[PBEsol] CsNa2LaCl6 in R3: VRH shear modulus G = 5.68 GPa, VRH-averaged elastic modulus E = 15.10 GPa, single-crystal elastic constant C11 = 22.92 GPa, single-crystal elastic constant C12 = 12.80 GPa, single-crystal elastic constant C13 = 10.30 GPa